Calculated properties

[scalar-relativistic r2SCAN] an isolated pair of neutral Xe and La atoms, lowest electronic state found, head-on collision, by centre-of-mass energy (remark: not checked against measurements): apsis of the collision at 300 eV = 1.038 angstrom, apsis of the collision at 1000 eV = 0.752 angstrom, apsis of the collision at 3000 eV = 0.538 angstrom
[scalar-relativistic Hartree-Fock] an isolated pair of neutral Co and Pb atoms, lowest electronic state found, head-on collision, by centre-of-mass energy (remark: not checked against measurements): apsis of the collision at 1000 eV = 0.665 angstrom, apsis of the collision at 3000 eV = 0.4867 angstrom
[scalar-relativistic LDA] K–Nb pair (neutral atoms, isolated), head-on impact, CM-frame energies, lowest electronic state obtained (remark: not checked against measurements): apsis of the collision at 1 eV = 2.031 angstrom, apsis of the collision at 3 eV = 1.845 angstrom, apsis of the collision at 10 eV = 1.599 angstrom, apsis of the collision at 30 eV = 1.344 angstrom, apsis of the collision at 100 eV = 1.053 angstrom, apsis of the collision at 300 eV = 0.808 angstrom
[scalar-relativistic PBE0] Ru–I pair (neutral atoms, isolated), head-on impact, CM-frame energies, lowest electronic state obtained (remark: not checked against measurements): apsis of the collision at 1000 eV = 0.715 angstrom, apsis of the collision at 3000 eV = 0.515 angstrom
[scalar-relativistic CCSD(T)] an isolated pair of neutral Fe and Pd atoms, lowest electronic state found, head-on collision, by centre-of-mass energy (remark: not checked against measurements): apsis of the collision at 100 eV = 1.031 angstrom, apsis of the collision at 300 eV = 0.811 angstrom, apsis of the collision at 1000 eV = 0.603 angstrom, apsis of the collision at 3000 eV = 0.4269 angstrom
[scalar-relativistic MP2] Br–Pt pair (neutral atoms, isolated), head-on impact, CM-frame energies, lowest electronic state obtained (remark: not checked against measurements; lacks spin-orbit coupling, which matters here): apsis of the collision at 1 eV = 1.788 angstrom, apsis of the collision at 3 eV = 1.722 angstrom, apsis of the collision at 10 eV = 1.588 angstrom, apsis of the collision at 30 eV = 1.404 angstrom, apsis of the collision at 100 eV = 1.163 angstrom
[scalar-relativistic ωB97M-V] H–Rh pair (neutral atoms, isolated), head-on impact, CM-frame energies, lowest electronic state obtained (remark: not checked against measurements): apsis of the collision at 1 eV = 1.074 angstrom, apsis of the collision at 3 eV = 1.009 angstrom, apsis of the collision at 10 eV = 0.873 angstrom, apsis of the collision at 30 eV = 0.704 angstrom, apsis of the collision at 100 eV = 0.509 angstrom, apsis of the collision at 300 eV = 0.3433 angstrom
[scalar-relativistic r2SCAN] Sn–Ba pair (neutral atoms, isolated), head-on impact, CM-frame energies, lowest electronic state obtained (remark: not checked against measurements): apsis of the collision at 1000 eV = 0.742 angstrom, apsis of the collision at 3000 eV = 0.534 angstrom
[scalar-relativistic MP2] Ca–Bi pair (neutral atoms, isolated), head-on impact, CM-frame energies, lowest electronic state obtained (remark: not checked against measurements; lacks spin-orbit coupling, which matters here; less sure, as one determinant describes the pair poorly): apsis of the collision at 1 eV = 2.401 angstrom
[scalar-relativistic MP2] Ca–Ta pair (neutral atoms, isolated), head-on impact, CM-frame energies, lowest electronic state obtained (remark: not checked against measurements): apsis of the collision at 300 eV = 0.838 angstrom, apsis of the collision at 1000 eV = 0.608 angstrom, apsis of the collision at 3000 eV = 0.433 angstrom
[scalar-relativistic LDA] K–Zr pair (neutral atoms, isolated), head-on impact, CM-frame energies, lowest electronic state obtained (remark: not checked against measurements): apsis of the collision at 1 eV = 2.088 angstrom, apsis of the collision at 3 eV = 1.898 angstrom, apsis of the collision at 10 eV = 1.640 angstrom, apsis of the collision at 30 eV = 1.371 angstrom, apsis of the collision at 100 eV = 1.064 angstrom, apsis of the collision at 300 eV = 0.810 angstrom
[scalar-relativistic r2SCAN] an isolated pair of neutral As and Kr atoms, lowest electronic state found, head-on collision, by centre-of-mass energy (remark: not checked against measurements): apsis of the collision at 1000 eV = 0.613 angstrom, apsis of the collision at 3000 eV = 0.4272 angstrom
[scalar-relativistic MP2] Zr–Cs pair (neutral atoms, isolated), head-on impact, CM-frame energies, lowest electronic state obtained (remark: not checked against measurements): apsis of the collision at 10 eV = 1.892 angstrom, apsis of the collision at 30 eV = 1.605 angstrom, apsis of the collision at 100 eV = 1.277 angstrom, apsis of the collision at 300 eV = 0.981 angstrom, apsis of the collision at 1000 eV = 0.710 angstrom, apsis of the collision at 3000 eV = 0.506 angstrom
[scalar-relativistic MP2] C–Os pair (neutral atoms, isolated), head-on impact, CM-frame energies, lowest electronic state obtained (remark: not checked against measurements): apsis of the collision at 1000 eV = 0.4422 angstrom, apsis of the collision at 3000 eV = 0.2948 angstrom
[scalar-relativistic PBE0] V–Fe pair (neutral atoms, isolated), head-on impact, CM-frame energies, lowest electronic state obtained (remark: not checked against measurements): apsis of the collision at 1000 eV = 0.508 angstrom, apsis of the collision at 3000 eV = 0.3452 angstrom
[scalar-relativistic MP2] an isolated pair of neutral Os and Pb atoms, lowest electronic state found, head-on collision, by centre-of-mass energy (remark: not checked against measurements): apsis of the collision at 300 eV = 1.044 angstrom
[scalar-relativistic CCSD(T)] Si–In pair (neutral atoms, isolated), head-on impact, CM-frame energies, lowest electronic state obtained (remark: not checked against measurements): apsis of the collision at 1 eV = 1.928 angstrom, apsis of the collision at 3 eV = 1.795 angstrom, apsis of the collision at 10 eV = 1.568 angstrom, apsis of the collision at 30 eV = 1.304 angstrom, apsis of the collision at 100 eV = 1.019 angstrom, apsis of the collision at 300 eV = 0.789 angstrom
[scalar-relativistic ωB97M-V] Mn–Au pair (neutral atoms, isolated), head-on impact, CM-frame energies, lowest electronic state obtained (remark: not checked against measurements): apsis of the collision at 1 eV = 1.943 angstrom, apsis of the collision at 3 eV = 1.831 angstrom, apsis of the collision at 10 eV = 1.630 angstrom, apsis of the collision at 30 eV = 1.387 angstrom, apsis of the collision at 100 eV = 1.100 angstrom, apsis of the collision at 300 eV = 0.869 angstrom
[scalar-relativistic PBE0] an isolated pair of neutral Ar and Rh atoms, lowest electronic state found, head-on collision, by centre-of-mass energy (remark: not checked against measurements): apsis of the collision at 1000 eV = 0.567 angstrom, apsis of the collision at 3000 eV = 0.3874 angstrom
[scalar-relativistic PBE0] an isolated pair of neutral Al and Ar atoms, lowest electronic state found, head-on collision, by centre-of-mass energy (remark: not checked against measurements): apsis of the collision at 1000 eV = 0.4199 angstrom, apsis of the collision at 3000 eV = 0.2545 angstrom
[scalar-relativistic CCSD(T)] an isolated pair of neutral H and La atoms, lowest electronic state found, head-on collision, by centre-of-mass energy (remark: not checked against measurements): apsis of the collision at 1 eV = 1.340 angstrom, apsis of the collision at 3 eV = 1.242 angstrom, apsis of the collision at 10 eV = 1.049 angstrom, apsis of the collision at 30 eV = 0.827 angstrom, apsis of the collision at 100 eV = 0.576 angstrom, apsis of the collision at 300 eV = 0.3733 angstrom
[scalar-relativistic Hartree-Fock] B–Sn pair (neutral atoms, isolated), head-on impact, CM-frame energies, lowest electronic state obtained (remark: not checked against measurements): apsis of the collision at 1 eV = 1.712 angstrom, apsis of the collision at 3 eV = 1.612 angstrom, apsis of the collision at 10 eV = 1.398 angstrom, apsis of the collision at 30 eV = 1.127 angstrom, apsis of the collision at 100 eV = 0.834 angstrom, apsis of the collision at 300 eV = 0.614 angstrom
[scalar-relativistic CCSD(T)] H–Lu pair (neutral atoms, isolated), head-on impact, CM-frame energies, lowest electronic state obtained (remark: not checked against measurements): apsis of the collision at 1000 eV = 0.2204 angstrom, apsis of the collision at 3000 eV = 0.1266 angstrom
[scalar-relativistic LDA] Y–Tl pair (neutral atoms, isolated), head-on impact, CM-frame energies, lowest electronic state obtained (remark: not checked against measurements): apsis of the collision at 300 eV = 0.979 angstrom, apsis of the collision at 1000 eV = 0.731 angstrom, apsis of the collision at 3000 eV = 0.531 angstrom